Computed values

Compound & Symmetry & Case & Theory & Computed band gap [eV] \\
\hline
PbSiC$_{2}$(11-20) surface & P6$_{3}$mc & film thickness 6.8 Å & GGA-PBE & 0.48 \\
RbInBr$_{4}$ (rubidium indium bromide) & P2$_{1}$/c & - & HSE06@PBE & 2.93 \\